| Compound | Case | Method | Lateral strain ε_lat (in-plane) [%] |
|---|---|---|---|
| titanium dibromide | 2D slab, uniaxially strained by -1.2% along a shortest lattice vector | r²SCAN | 0.228 |